Simulation summary

At the r2SCAN meta-GGA level, a (011̄1)-oriented surface of Ta₄Ba₅O₁₅ (space group P3̄m1, no. 164) (BaO termination above Ba, from the bulk band edges) shows a conduction band minimum below the vacuum level of 0.65 eV.
According to r2SCAN+rVV10 with HSE06 band edges, a Sm-for-Cd substitution in ordered Cd₀.₈₇₅Zn₀.₁₂₅Te (space group F4̄3m, no. 216) (site 24g at 0.0 0.25 0.25, in the growth that favours it most) has a formation energy at the VBM for charge state +1 of 0.26 eV and a formation energy at the VBM for charge state 0 of 1.85 eV.
At the r2SCAN meta-GGA level, a (100)-oriented surface of neodymium phosphide (space group Fm3̄m, no. 225) (NdP termination above NdP) shows an out-of-plane displacement of outer neodymium atoms (positive away from the slab centre) of -0.10 angstrom and an out-of-plane displacement of outer phosphorus atoms (positive away from the slab centre) of -0.01 angstrom.
At the r2SCAN with HSE06 band edges level, a Mo-for-vanadium substitution in V₂SnSrO₈ (space group C2/c, no. 15) shows a full width at half maximum of the emission band at 300 K for hole capture at charge 0 of 0.59 eV.